Task: estimate the r2SCAN+rVV10 result for Be1 F1 H1 (Pmna, no. 53).
Answer: net magnetic moment 0.00 μB/atom

Q: What does r2SCAN+rVV10 give for P1 Rh1 Sr1 (P-6m2, no. 187)?
A: The net magnetic moment is 0.00 μB/atom.

Task: estimate the DFT (r2SCAN) result for La4Mn3O12 (P-1).
Answer: net magnetic moment 0.00 μB/atom

Task: estimate the r2SCAN+U result for Bi2 Ni6 O11 (P-1, no. 2).
Answer: net magnetic moment 0.00 μB/atom

Task: estimate the DFT (r2SCAN) result for Eu1 La1 O2 Se1 (I4mm, no. 107).
Answer: net magnetic moment 1.20 μB/atom

Q: What does r2SCAN+rVV10 give for PbC8Bi (Pmmm) (remark: the magnetic order is undecided)?
A: The net magnetic moment is 0.00 μB/atom.

Task: estimate the DFT (r2SCAN) result for Pd2 Te3 Tl1 (R-3m, no. 166).
Answer: net magnetic moment 0.00 μB/atom

Q: What does DFT (r2SCAN) give for InGaS2 (P2/m)?
A: The net magnetic moment is 0.00 μB/atom.

Q: What does r2SCAN+U give for Cr1 O6 Sr1 Te1 (C2, no. 5)?
A: The net magnetic moment is 0.00 μB/atom.

Task: estimate the r2SCAN+U result for F6 K1 V2 (P4/mmm, no. 123).
Answer: net magnetic moment 0.00 μB/atom

Task: estimate the r2SCAN+U+rVV10 result for cubic perovskite SrMnO3.
Answer: net magnetic moment 0.00 μB/atom

Task: estimate the DFT-PBE result for β-In2Se3 (R-3m, no. 166).
Answer: net magnetic moment 0.00 μB/atom

Task: estimate the r2SCAN+rVV10 result for As1 Fe2 Se3 (C2/m, no. 12).
Answer: net magnetic moment 0.00 μB/atom

Q: What does r2SCAN+U give for KCoVO4·H2O (Pmn2_1, no. 31)?
A: The net magnetic moment is 0.00 μB/atom.

Task: estimate the DFT-PBE result for RbYbF3 (Pm-3m).
Answer: net magnetic moment 0.02 μB/atom

Q: What does DFT (r2SCAN) give for antiperovskite K3OCl?
A: The net magnetic moment is 0.00 μB/atom.

Q: What does DFT (r2SCAN) give for Ag1 Li1 Mn1 Te2 (Fdd2, no. 43)?
A: The net magnetic moment is 0.00 μB/atom.

Q: What does DFT (r2SCAN) give for B1 Fe1 Ni1 (Fmmm, no. 69)?
A: The net magnetic moment is 0.84 μB/atom.

Q: What does r2SCAN+rVV10 give for F3 Sn1 Tl1 (P1, no. 1)?
A: The net magnetic moment is 0.00 μB/atom.

Task: estimate the DFT (r2SCAN) result for Cu4 O8 Sc1 (I-4, no. 82).
Answer: net magnetic moment 0.08 μB/atom

Task: estimate the r2SCAN+rVV10 result for Rb3 S1 Te2 (P-62m, no. 189).
Answer: net magnetic moment 0.00 μB/atom

Task: estimate the DFT-PBE result for Ag3 Ba2 I1 P2 (R-3m, no. 166).
Answer: net magnetic moment 0.00 μB/atom

Q: What does r2SCAN+U give for Fe1 O4 Os1 (P2/c, no. 13)?
A: The net magnetic moment is 0.33 μB/atom.

Task: estimate the DFT-PBE result for B6 Gd1 Ta2 (P6/mmm, no. 191).
Answer: net magnetic moment 0.00 μB/atom